Simulation summary

[DFT-PBEsol] ordered PtIn₁.₅Al₀.₅ (space group Cmmm), (010) facet, 12.5 Å film: density of states within about 0.2 eV of the Fermi level = 0.529 states/eV per atom
[SevenNet-l3i5 (machine-learned potential)] SnGe₂Se₃ (space group P3m1), (112̄0) facet, 4.0 Å film: surface energy = 0.14 J/m2
[PET-OMat-S (machine-learned potential)] Ni₂Pd (space group P3̄m1): formation energy = 0.06 eV/atom
[AM05] CuPt-ordered In₀.₅Ga₀.₅P (space group R3m), (112̄0) facet, 8.0 Å film: computed smallest direct gap = 1.595 eV [measured: bulk In0.5Ga0.5P (CuPt-ordered, R3m): band gap = 1.85 eV (298 K, ordered alloy, smallest gap observed)]